1. interstitial oxygen impurity at the [001]-axis Σ5 (210) symmetric tilt boundary in Cu3Au-type Al3Sc, number of solute atoms per unit GB area = 2.68 nm⁻²: r2SCAN minimum O–Al separation 1.84 Å, minimum O–Sc separation 2.18 Å, expansion normal to the boundary relative to the clean boundary 0.16 Å
2. NiAl (Pm-3m), O trapped at a vacancy of Al, O next to 4 Al and 1 Ni, one Ni atom moved from its own site to a site of Al: r2SCAN d_min(O-Al) 1.95 Å, d_min(O-Ni) 1.96 Å, O–vacancy distance (vacancy on the nearest ideal Ni site) 1.19 Å